Simulation summary

- an isolated pair of neutral Co and I atoms, lowest electronic state found: scalar-relativistic r2SCAN highest occupied orbital energy (1.3 Å apart) -5.60 eV, highest occupied orbital energy (1.4 Å apart) -4.98 eV, highest occupied orbital energy (1.5 Å apart) -4.51 eV, highest occupied orbital energy (1.6 Å apart) -4.79 eV, highest occupied orbital energy (1.8 Å apart) -4.69 eV, highest occupied orbital energy (2 Å apart) -4.67 eV
- amorphous phase of ZrSiO₄, reaction Si-O + H2O → Si-OH + H-O of one molecule with one Si-O bond, bond with the minimum transition-state energy among those sampled: PBE0-D3(BJ) on r2SCAN+rVV10 geometries (remark: barely checked against measurements; a learned potential made the glass; probably about 0.2 eV too low, to judge by coupled cluster on molecules; the search is unsure in glasses with a metal; includes the molecule's move from another atom, where it may react more easily) activation barrier (from the molecule's lowest state beside the bond) 0.68 eV
- gas-phase ion-pair formation e⁻ + SnMe2 → SnMe⁺ + CH3⁻ + e⁻: PBE0-D3(BJ)//ωB97X-D3(BJ) (remark: not checked against measurements) thermochemical threshold energy at 0 K 9.15 eV
- NH2 adsorbed on bare Pt(111), coverage 0.94 per nm², intact: RPBE shortest bond from adsorbate N to surface Pt 2.09 Å
- polar orthorhombic (Pca21) HfO₂ with 12.5% Ce on the cation sites, the dopants filling adjacent cation planes in turn, normal to the b axis, Hf₂₈Ce₄O₆₄ cell relaxed to zero stress, P reversal in 32 f.u., lowest-energy path obtained with no constraints imposed: r2SCAN+rVV10 volume per cation site (at the transition state) 34.04 Å³, computed band gap (at the transition state) 2.16 eV
- reaction Rh(acac)2* → Rh(acac)* + acac* on Si-terminated MnP-type RhSi(011) (axes b < a < c), acac: acetylacetonate: RPBE//rev-vdW-DF2 activation barrier from the adsorbed reactant 0.34 eV
- Si3≡Si• dangling bond near the SiO₂/Si(001) interface, model 3, 0.8 Å into the Si from interface 2, total charge -1, reaction: Si-H + H in a bond of the channel → bare Si + H2: r²SCAN (remark: one path at one site in one model; the bonds that change differ from those named; the products have a lower arrangement; the same calculation in HSE06 missed its lab check) energy of the final state relative to the neutral dangling bond alone, H2 in the gas and an electron at the conduction edge of Si 0.58 eV
- HfO₂:Sc (Pca2₁, 6.25% cation-site substitution, 1.56% of O sites vacant for charge balance), stress-free cell, one SQS of composition Hf₃₀Sc₂O₆₃, uniform +P to -P reversal, polar ↔ spacer layers: PBEsol (remark: not checked against measurements; another path to the same state is lower) switching barrier 96.2 meV per formula unit
- gaseous CF2=CFCH=CH2, name: 1,1,2-trifluoro-1,3-butadiene: binary-encounter-Bethe (BEB) theory on Hartree-Fock orbitals with an ωB97M-V threshold (remark: not checked against measurements) electron-impact ionization rate coefficient (Maxwellian electrons, kT = 2 eV) 2.1e-16 m³/s, electron-impact ionization rate coefficient (Maxwellian electrons, kT = 3 eV) 1.5e-15 m³/s, electron-impact ionization rate coefficient (Maxwellian electrons, kT = 5 eV) 9.4e-15 m³/s, electron-impact ionization rate coefficient (Maxwellian electrons, kT = 10 eV) 5.3e-14 m³/s
- Cu₂O(100) slab with 5.6 bridge-bonded OH per nm² (native Cu oxide model), pyridine adsorbed, A = 1.43 nm² per cell: HSE06-D3(BJ)//r2SCAN+rVV10 (remark: not checked against measurements) molecular adsorption energy (negative if bound) -0.79 eV
- In-Ga-Zn oxide (amorphous, 3:1:2 metal atomic ratio), O atom (bonded to 1 In, 1 Ga and 1 Zn; 3.59 Å from the defect) at interstitial H (charge +1; as a hydroxyl; nearest metals Zn at 2.4 Å, In at 2.7 Å, In at 2.7 Å, In at 2.7 Å and Ga at 3.4 Å): LAK on r2SCAN geometries (remark: such values missed their lab check; a learned potential made the glass) quadrupole coupling C_Q of ¹⁷O 4.70 MHz
- cyclo[C(CC)CCH(O)CCHCH] surface species on molybdenum (111): optB88-vdW//rev-vdW-DF2 (remark: the same calculation in rev-vdW-DF2 missed its lab check) formation energy (against CH4(g), H2O(g) and H2(g)) 7.85 eV
- gas-phase ion-pair formation e⁻ + Mn(MeCp)(CO)3 → Mn(MeCp)(CO)2⁻ + CO⁺ + e⁻: PBE0-D3(BJ)//ωB97X-D3(BJ) (remark: not checked against measurements; the double hybrid and the other functionals disagree) thermochemical threshold energy at 0 K 14.74 eV
- ScAl₃ (space group Pm3̄m), L1_2 structure, uniaxial tension along [100], all other stress components relaxed: RPBE true tensile stress (at 1% tensile strain) 1.63 GPa, true tensile stress (at 2.5% tensile strain) 3.93 GPa, true tensile stress (at 5% tensile strain) 7.19 GPa, true tensile stress (at 7.5% tensile strain) 9.82 GPa, true tensile stress (at 10% tensile strain) 11.3 GPa, true tensile stress (at 12.5% tensile strain) 12.2 GPa
- the gas-phase ion-pair formation e⁻ + Rh(hfac)(CO)2 → Rh(hfac)(CO)⁻ + CO⁺ + e⁻, hfac: hexafluoroacetylacetonato: r2SCAN-D4//ωB97X-D3(BJ) (remark: not checked against measurements) thermochemical threshold energy at 0 K 13.86 eV
- a-SiOCN (11 at.% H, Si₄₀O₄₀N₁₈C₁₀H₁₄ supercell), reaction Si-N + H2O → Si-OH + H-N of one molecule with one Si-N bond, one typical 1.76 Å Si–N bond, bonded neighbours: 2 O and 2 N for the target Si, 3 Si for the outgoing N, whose back-bonds lie at 119° and 124° to the bond: PBE0-D3(BJ) on r2SCAN+rVV10 geometries (remark: not checked against measurements; the glass is a bond-switching model; includes a lasting rearrangement of the glass) energy of the molecule beside the bond before it reacts (relative to the free gas and the empty glass) -0.56 eV
- gaseous ReBr, name: rhenium monobromide: CCSD(T)//ωB97X-D3(BJ) (remark: not checked against measurements; a ground state's spin is unsure) vertical ionization energy 7.92 eV, adiabatic ionization energy 7.71 eV, vertical electron affinity 1.86 eV, adiabatic electron affinity 1.92 eV
- a-HfO₂ with an OH site density of 6.7 sites/nm², MoCl5 adsorbed on a full inhibitor layer of acetylacetone (enol) (bound by Hacac + OH* → C5H7O2* + H2O; 3.3 per nm²), less one molecule per cell,, A = 1.19 nm² per cell: transition-state theory on r2SCAN+rVV10 (remark: not checked against measurements; one patch of a glass that a learned potential made; with estimated vibrations) Arrhenius activation energy of molecular desorption (400 °C) 0.68 eV, log10 of the prefactor of molecular desorption in s⁻¹ (400 °C) 16.5, log10 of the rate constant of molecular desorption in s⁻¹ (250 °C) 10.0, log10 of the rate constant of molecular desorption in s⁻¹ (400 °C) 11.5, log10 of the rate constant of molecular desorption in s⁻¹ (550 °C) 12.4
- amorphous InGaZnO4 (cooled at 270 K/ps), In atom (neighbours O at 2.04, 2.08, 2.08 and 2.09 Å; nearest metal In at 3.12 Å; 2.55 Å from the defect) at interstitial H (charge +1; as a hydroxyl; nearest metals Zn at 2.4 Å, In at 2.6 Å, Ga at 2.6 Å, In at 2.8 Å and In at 2.9 Å): LAK ΔSCF on r2SCAN geometries (remark: not checked against measurements; a learned potential made the glass; without the cell's charged background, about 0.2 eV higher per unit of positive charge) core-level In 3d binding-energy shift (relative to its element's mean in the defect-free film) 0.46 eV
- orthorhombic RuScSi, single-crystalline, (100) top surface, I ∥ [010], specularity parameter p = 0 at all surfaces: r2SCAN + a Boltzmann size-effect model (remark: not checked against measurements; its bulk resistivity comes from a calculation that missed its lab check) square-wire resistivity at 295 K (5 nm wide) 57.9 μΩ cm, square-wire resistivity at 295 K (10 nm wide) 51.1 μΩ cm, square-wire resistivity at 295 K (20 nm wide) 47.9 μΩ cm
- the reaction MoNF3* → MoF3* + N* on Mo/N-terminated β-Mo2N(001): harmonic transition-state theory on optB88-vdW//rev-vdW-DF2 (remark: the same calculation in rev-vdW-DF2 missed its lab check on barriers) log10 of the forward rate constant in s⁻¹ (200 °C) -6.8, log10 of the forward rate constant in s⁻¹ (300 °C) -3.2, log10 of the forward rate constant in s⁻¹ (400 °C) -0.6, log10 of the backward rate constant in s⁻¹ (300 °C, per site at unit coverages) 0.8
- 4H-SiC (P63mc) doped with tellurium to 3.0×10²¹ cm⁻³ (6.25% of the silicon sites), charge-neutral periodic doping, quasicubic site bonded to 4 carbon atoms, cell fixed to the undoped r2SCAN lattice, dopant site symmetry m, no spin-orbit interaction: HSE06 on r2SCAN geometries (remark: not checked against measurements; its carriers are neither clearly free nor bound) shift on doping of the lowest level into which the valence band edge splits (majority spin) -0.214 eV, spectral weight of the lowest level into which the valence band edge splits (majority spin) 14 %, shift on doping of the second-lowest level into which the valence band edge splits (majority spin) -0.124 eV, spectral weight of the second-lowest level into which the valence band edge splits (majority spin) 77 %
- HfF₄(100) surface, reaction Hf(hfac)3* + F* → Hf vacancy + HfF(hfac)3(g) at a top Hf atom (originally bonded to 6 F), surface area of 1.52 nm² per cell: RPBE//r2SCAN+rVV10 (remark: not checked against measurements; a state may be metastable; crowded by its periodic images) desorption energy of the etch product -3.15 eV
- the gas-phase dissociative electron attachment e⁻ + SbHBr2 → SbBr2⁻ + H: PBE0-D3(BJ)//ωB97X-D3(BJ) (remark: not checked against measurements; a ground state's spin is unsure) thermochemical threshold energy at 0 K 0.49 eV
- single Cu adatom at an A-type step on Cu(111) with Mg in every other edge site: transition-state theory on r2SCAN+rVV10 (remark: this method missed its lab check on barriers; the adatom is metastable, as it's lower once it enters or rearranges the surface; the added element's arrangement is assumed) rate per path of hopping along the step's foot (25 °C) 330000 s⁻¹, rate per path of hopping along the step's foot (100 °C) 8.3e+06 s⁻¹, rate per path of hopping along the step's foot (250 °C) 3.3e+08 s⁻¹, rate per path of hopping along the step's foot (400 °C) 2.5e+09 s⁻¹
- In-Ga-Zn oxide (amorphous, 4:2:3 metal atomic ratio), In atom (neighbours O at 2.14, 2.19, 2.19, 2.19, 2.21 and 2.22 Å; nearest metal Zn at 3.28 Å; 3.43 Å from the defect) at interstitial H (charge 0; as H on metal; nearest metals Zn at 1.8 Å, In at 2.0 Å, Zn at 3.1 Å, In at 3.1 Å and Zn at 3.1 Å): HSE06 on r2SCAN geometries (remark: a learned potential made the glass; the structure isn't a minimum in HSE06; this method's Ga and In couplings were 30 to 70% too small in two measured radicals; the isotropic part lacks core polarization; this form is never the stable one in HSE06) isotropic ¹¹⁵In hyperfine coupling -46.1 MHz, principal ¹¹⁵In hyperfine value (smallest in size) -45.4 MHz, principal ¹¹⁵In hyperfine value (middle in size) -45.9 MHz, principal ¹¹⁵In hyperfine value (largest in size) -47.1 MHz
- otherwise H-saturated Si(001)(2×1) containing rebonded SB steps, reaction SiH2Cl2(g) → SiH2Cl* + Cl* (dissociative adsorption) at two neighbouring rebonded atoms at a step's foot (bare Ge and bare Ge), A = 4.73 nm² per surface cell: transition-state theory on RPBE//r2SCAN+rVV10 (remark: r2SCAN+rVV10 missed its lab check on barriers) log10 of the rate of crossing the barrier in s⁻¹ (from the gas at 1 Torr, per free site, 400 °C) -1.8, log10 of the rate of crossing the barrier in s⁻¹ (from the gas at 1 Torr, per free site, 600 °C) -1.0, log10 of the rate of crossing the barrier in s⁻¹ (from the gas at 1 Torr, per free site, 800 °C) -0.5, log10 of the rate of crossing the barrier in s⁻¹ (from the gas at 1 Torr, per free site, 1000 °C) -0.1
- bare diamond(100), with symmetric dimers (2×1), surface C atom (bonded to 3 C; level with the surface's top heavy atom; one of 16 alike): HSE06 ΔSCF on r2SCAN+rVV10 geometries (remark: less sure, as electrons probably drifted into a level that the hole pulls down) core-level C 1s binding energy (from the vacuum level, calibrated to one measured line) 289.89 eV, core-level C 1s binding-energy shift (relative to the substrate's own line) -1.11 eV
- CaF2 (space group Fm-3m), interstitial Cl, with the pure elements as reservoirs: HSE06 (remark: a lower state may be missing; not checked against measurements) formation energy with Fermi level in mid gap 2.13 eV, most stable charge with Fermi level in mid gap -1 e, formation energy with Fermi level at valence band top (charge +1) 0.92 eV, formation energy with Fermi level at valence band top (charge -1) 6.86 eV
- B2 AlRu: HSE06 (remark: not checked against measurements; this method has a lower state, which isn't used) product ρλ of resistivity and mean free path (constant mean free path) 5.80 ×10⁻¹⁶ Ω m²
- gaseous IrCp(SMe2)⁺, doublet, cation of: (cyclopentadienyl)(dimethyl sulfide)iridium: ωB97X-D3(BJ) shortest Ir-C distance (center to ligand) 2.082 Å, longest Ir-C distance (center to ligand) 2.248 Å, Ir-S distance 2.286 Å, Cp-Ir-S angle 144 degrees
- sinoite (Si₂N₂O), B at the Si position, most favourable atomic arrangement for each defect charge: DD-r2SCAN (remark: not checked against measurements) relaxation volume (charge 0) -8.5 Å³